crystal & space group & functional & bulk modulus [GPa] \\
\hline
SrNi2O6 & P-31m & r2SCAN & 114 \\
MoRhNi2 & P4/mmm & PET-OMat-S (machine-learned potential) & 233 \\
Lu3CP & Cmcm & PET-OMAD-S (machine-learned potential) & 91 \\
Ba2AlP2 & Cmc2_1 & PET-OMat-S (machine-learned potential) & 33 \\
Ba2CaO3 & P-3m1 & PBEsol & 85 \\
CeIrCoSi2 & F222 & MACE-MPA-0 (machine-learned potential) & 144 \\
BaAg2SiS3Se & P2_1 & MACE-MPA-0 (machine-learned potential) & 31 \\
HfZr3S6Se2 & R-3m & PBEsol & 41 \\